Simulation summary

crystal, system, method, remark, Arrhenius activation energy of molecular desorption at 250 °C [eV], decadic logarithm of the molecular desorption rate constant in s⁻¹ at 150 °C, decadic logarithm of the molecular desorption rate constant in s⁻¹ at 250 °C, decadic logarithm of the molecular desorption rate constant in s⁻¹ at 350 °C, decadic logarithm of the molecular desorption rate constant in s⁻¹ at 450 °C
"methylated a-SiO2 slab modeling SiOCH, bearing 2.8 Si-CH3 groups and 1.4 OH groups per nm²", "SiH4 adsorbed, 1.45 nm² of surface per supercell", transition-state theory on ωB97M-V//r²SCAN+rVV10, not checked against measurements; one patch of a glass that a learned potential made; the slab may have a lower form, 0.21, 11.3, 11.8, 12.1, 12.3